r2SCAN+rVV10 gives K2Rb2Sb2Zn (R-3m) (element: Zn) a main component Vzz of the zinc EFG tensor of -14.32 10²¹ V/m², a Zn quadrupolar asymmetry parameter ηQ of 0.00, a CQ(⁶⁷Zn) of 42.24 MHz and a highest ⁶⁷Zn NQR frequency of 12.67 MHz.

r2SCAN+rVV10 gives K4Sb2Zn (R-3m) (element: Zn) a main component Vzz of the zinc EFG tensor of -14.17 10²¹ V/m², a Zn quadrupolar asymmetry parameter ηQ of 0.00, a CQ(⁶⁷Zn) of 41.80 MHz and a highest ⁶⁷Zn NQR frequency of 12.54 MHz.

r2SCAN+rVV10 predicts that NaSbZn (P4/nmm) (element: Zn) has a main component Vzz of the zinc EFG tensor of -1.51 10²¹ V/m², a Zn quadrupolar asymmetry parameter ηQ of 0.00, a CQ(⁶⁷Zn) of 4.45 MHz and a highest ⁶⁷Zn NQR frequency of 1.33 MHz.

r2SCAN+rVV10 predicts that hexagonal LiSbZn (element: Zn) has a main component Vzz of the zinc EFG tensor of 0.77 10²¹ V/m², a Zn quadrupolar asymmetry parameter ηQ of 0.00, a CQ(⁶⁷Zn) of 2.27 MHz and a highest ⁶⁷Zn NQR frequency of 0.68 MHz.